DFT results

PBEsol predicts that the neutral V$_\text{Zn}$ defect (site 1 of 4) in Zn$_4$Cd$_2$SeTe$_5$ (space group P1, #1) (pure-element reservoirs, 24-atom supercell) has a defect formation energy of 2.15 eV. PBEsol gives the neutral C$_\text{i}$ defect in D019 PtCo$_3$ (pure-element reservoirs, 24-atom supercell) (remark: doubtful) a defect formation energy of 0.95 eV. HSE06 gives the neutral V$_\text{As}$ defect (site 1 of 2) in In$_4$As$_3$Sb (space group I$\bar{4}$2m, #121) (pure-element reservoirs, 32-atom supercell) (remark: doubtful: it includes the strain energy of another functional's geometry) a defect formation energy of 3.03 eV. r2SCAN gives the neutral V$_\text{Pb}$ defect (site 1 of 5) in Pb$_5$S$_3$SeTe (space group Imm2, #44) (pure-element reservoirs, 30-atom supercell) a defect formation energy of 2.15 eV. revTPSS gives the neutral Si$_\text{Ge}$ defect (site 6 of 7) in Ge$_7$Si (space group Pm, #6) (Si-rich environment, 32 atoms per supercell) (remark: doubtful: it includes the strain energy of another functional's geometry) a defect formation energy of 0.06 eV. HSE06 gives a neutral Pt vacancy (14-fold site) in Mg2Pt6B (space group P4/mmm) (36-atom cell, from the pure elements) (remark: doubtful: it includes the strain energy of another functional's geometry) a defect formation energy of 0.92 eV. LDA gives a neutral Pt vacancy in PtTe2 (space group Pa-3) (24-atom cell, Pt-rich) (remark: doubtful: it includes the strain energy of another functional's geometry) a defect formation energy of 0.87 eV. HSE06+D3(BJ) gives the neutral V$_\text{Se}$ defect (site 7 of 10) in Sn$_2$TiZr$_2$Se$_{10}$ (space group P3m1, #156) (pure-element reservoirs, 45-atom supercell) (remark: doubtful: it includes the strain energy of another functional's geometry) a defect formation energy of 1.72 eV.